1. O vacancy near the interface of orthorhombic Hf$_{0.5}$Zr$_{0.5}$O$_2$(100) on amorphous Al$_2$O$_3$, 2.9 Å deep in the a-Al$_2$O$_3$ layer measured from interface 2, bonded to 3 Al: HISS (remark: one site in one model; a metastable level in HSE06; the glass itself may hold the carrier; a lower structure may be missing; the same calculation in HSE06 missed its lab check) transition level above valence band of orthorhombic Hf0.5Zr0.5O2 (+2/+1) 6.38 eV